DFT results

| formula | symmetry | system | method | remark | result |
|---|---|---|---|---|---|
| cubic W | Im-3m, No. 229 | under equibiaxial tensile strain in the (111) plane, relaxed along the normal | r²SCAN | past the first instability in r2SCAN | average in-plane true stress at 12% biaxial strain 46.6 GPa; average in-plane true stress at 14% biaxial strain 49.7 GPa; average in-plane true stress at 16% biaxial strain 51.7 GPa; average in-plane true stress at 18% biaxial strain 52.7 GPa; average in-plane true stress at 20% biaxial strain 52.8 GPa; average in-plane true stress at 22% biaxial strain 52.2 GPa |
| trigonal SiO<sub>2</sub> | P3<sub>1</sub>21, No. 152 | low-quartz structure, stretched by the same strain along both in-plane axes of (0001), thickness free to change | RPBE | - | average in-plane true stress at 32% biaxial strain 44.4 GPa |
| cubic GaAs | F-43m, No. 216 | under equibiaxial tensile strain in the (110) plane, relaxed along the normal | r²SCAN | - | average in-plane true stress at 0.8% biaxial strain 1.27 GPa; average in-plane true stress at 2% biaxial strain 3.05 GPa; average in-plane true stress at 4% biaxial strain 5.68 GPa; average in-plane true stress at 6% biaxial strain 7.86 GPa; average in-plane true stress at 8% biaxial strain 9.60 GPa; average in-plane true stress at 10% biaxial strain 10.9 GPa |
| hexagonal Ru | P6<sub>3</sub>/mmc, No. 194 | under equibiaxial tensile strain in the (10-10) plane, relaxed along the normal | r²SCAN | past the first instability in r2SCAN | average in-plane true stress at 15% biaxial strain 42.6 GPa; average in-plane true stress at 16% biaxial strain 40.4 GPa |